Calculated properties

r2SCAN gives an O atom (bonded to 3 Zn; 2.94 Å from the defect) at an O vacancy holding one H (charge -1; as H on metal; the missing O was bonded to 1 In, 1 Ga and 1 Zn; nearest metals Ga at 1.8 Å, Zn at 2.1 Å, In at 2.3 Å, Zn at 2.9 Å and Zn at 3.2 Å) in low-density amorphous structure of InGaZnO₄ at 5.24 grams per cubic centimetre (remark: such values missed their lab check; a learned potential made the glass; it may ionize in a larger cell; metals trap two of the electrons, and in HSE06 such forms are almost never as stable as charge +1) a quadrupole coupling C_Q of ¹⁷O of 3.84 MHz and a field-gradient asymmetry η of 0.77. LAK on r2SCAN geometries predicts that an O atom (bonded to 4 Zn; 3.10 Å from the defect) at interstitial H (charge -1; as H on metal; nearest metals Zn at 1.7 Å, Zn at 1.8 Å, Zn at 2.5 Å, Zn at 2.6 Å and Zn at 3.0 Å) in amorphous In-Zn-O with In:Zn = 1:3 (remark: such values missed their lab check; a learned potential made the glass; usually not the lowest form at this charge; includes a lasting rearrangement of the glass) has a quadrupole coupling C_Q of ¹⁷O of 3.18 MHz. LAK on r2SCAN geometries gives an O atom (bonded to 1 In, 1 Ga and 2 Zn; 2.77 Å from the defect) at an O vacancy holding one H (charge +1; as H on metal; the missing O was bonded to 1 In and 3 Zn; nearest metals Zn at 2.0 Å, In at 2.1 Å, Zn at 2.4 Å, Zn at 2.5 Å and Zn at 3.4 Å) in amorphous mixed oxide of indium, gallium and zinc in the atomic proportions 3:1:2 (remark: such values missed their lab check; a learned potential made the glass) a quadrupole coupling C_Q of ¹⁷O of 2.49 MHz. HSE06 on r2SCAN geometries predicts that an O atom (bonded to 2 In and 2 Zn; 2.61 Å from the defect) at interstitial H (charge -1; as H on metal; nearest metals In at 1.8 Å, Zn at 1.9 Å, In at 2.7 Å, Zn at 2.8 Å and Zn at 3.6 Å) in amorphous mixed oxide of indium, gallium and zinc in the atomic proportions 5:1:3 (remark: such values missed their lab check; a learned potential made the glass; usually not the lowest form at this charge) has a quadrupole coupling C_Q of ¹⁷O of 2.72 MHz. r2SCAN gives an O atom (bonded to 3 Ga; to 2 Ga and 1 Zn without the defect; 2.39 Å from the defect) at an O vacancy holding two H (charge 0; as two H on metals; the missing O was bonded to 1 Ga and 3 Zn; nearest metals Ga at 1.8 Å, Zn at 2.0 Å, Zn at 2.2 Å, Zn at 2.2 Å and Ga at 3.0 Å) in amorphous mixed oxide of indium, gallium and zinc in the atomic proportions 1:3:2 (remark: such values missed their lab check; a learned potential made the glass) a quadrupole coupling C_Q of ¹⁷O of 5.68 MHz and a field-gradient asymmetry η of 0.57. HSE06 on r2SCAN geometries predicts that an O atom (bonded to 1 In, 1 Ga and 1 Zn at 1.83 to 2.08 Å) (the higher in coupling of 2 such) in amorphous mixed oxide of indium, gallium and zinc in the atomic proportions 2:1:1 (pristine, quenched model 5) (remark: such values missed their lab check; a learned potential made the glass) has a quadrupole coupling C_Q of ¹⁷O of 5.52 MHz. LAK on r2SCAN geometries gives an O atom (bonded to 3 Ga; 3.98 Å from the defect) at an O vacancy (charge 0; the missing O was bonded to 3 Ga; nearest metals Ga at 1.4 Å, Ga at 1.6 Å, Ga at 2.3 Å, Zn at 3.2 Å and Ga at 3.3 Å) in amorphous Ga-Zn-O with Ga:Zn = 2:1 (remark: such values missed their lab check; a learned potential made the glass) a quadrupole coupling C_Q of ¹⁷O of 5.26 MHz. r2SCAN gives an O atom (bonded to 4 In; 3.85 Å from the defect) at interstitial H (charge -1; as H on metal; nearest metals In at 1.8 Å, In at 2.0 Å, Ga at 2.8 Å, In at 3.0 Å and Ga at 3.7 Å) in amorphous In-Ga-O with In:Ga = 3:1 (remark: such values missed their lab check; a learned potential made the glass; usually not the lowest form at this charge) a quadrupole coupling C_Q of ¹⁷O of 2.50 MHz and a field-gradient asymmetry η of 0.60. LAK on r2SCAN geometries gives an O atom (bonded to 1 In and 2 Ga at 1.83 to 2.11 Å) in amorphous In-Ga-O with In:Ga = 1:2 (pristine, quenched model 1) (remark: such values missed their lab check; a learned potential made the glass) a quadrupole coupling C_Q of ¹⁷O of 4.55 MHz.